Formula & Symmetry & System & Method & Remark & Formation energy [eV] \\
\hline
InGa4P5 & R3m & neutral P vacancy (site 5 of 5), 30-atom cell, from the pure elements & PET-OMat-S (machine-learned potential) & - & 2.89 \\
Pt4Cu3 & R3 & neutral Pt vacancy (site 2 of 2), 28-atom cell, Cu-rich & PET-OMat-S (machine-learned potential) & - & 1.04 \\
Nb3Ru & P4/mmm & neutral Ru vacancy, 32-atom cell, Ru-rich & DFT (r2SCAN) & - & 3.60 \\
trigonal NbMn₈Ru₃ & P3m1 & neutral Nb_Mn center (site 1 of 4), 36-atom supercell, referenced to the pure elements & DFT (PBEsol) & - & 1.37 \\
cubic ScCoPdZn & F4̄3m & neutral Sc_Zn center, 32-atom supercell, referenced to the pure elements & SOGGA11 & doubtful: it includes the strain energy of another functional's geometry & 0.28 \\
cubic Sc₆Ga₂O & Fm3̄m & neutral Nᵢ center, 36-atom supercell, referenced to the pure elements & PET-MAD-S 1.6 (machine-learned potential) & - & -5.37 \\
tetragonal Ba₂Pt₃AuGa₄ & P4̄m2 & neutral V_Pt center (4-fold site), 30-atom supercell, referenced to the pure elements & DFT (r2SCAN) & - & 1.36 \\
monoclinic Rb₂ThCl₂I₄ & C2/m & neutral V_Rb center, 36-atom supercell, referenced to the pure elements & DFT (PBEsol) & - & 4.18 \\
hexagonal Mo₂P₃ & P6̄m2 & neutral V_P center (4-fold site), 35-atom cell, P-rich growth conditions & hybrid DFT (HSE06) & doubtful: it includes the strain energy of another functional's geometry & 3.63 \\
tetragonal Cs₂TeCl₄I₂ & I4/mmm & neutral I_Te center, 36-atom supercell, referenced to the pure elements & DFT (PBEsol) & - & 2.42 \\
MgCu9In2 & C2/m & neutral C interstitial, 36-atom cell, from the pure elements & PET-OMAD-S (machine-learned potential) & - & 2.31 \\
trigonal In₃Ga₃AsSb₅ & P3m1 & neutral In_Ga center (site 3 of 3), 36-atom supercell, referenced to the pure elements & DFT (r2SCAN) & - & -0.37 \\